Simulation summary

formula	symmetry	case	theory	computed E_gap [eV]
Ag2CuClBr2	P3m1	-	WC	0.00
YAl3O6	R3	-	HSE06@PBE	7.11
Si2N2O (disilicon dinitride oxide)	No. 36	+2% uniaxial deformation along [001]	GW (G0W0 from PBE)	6.91
InGaNSb	P3m1	-3% biaxial strain in the (0001) plane, other dimensions held	PBEsol	0.00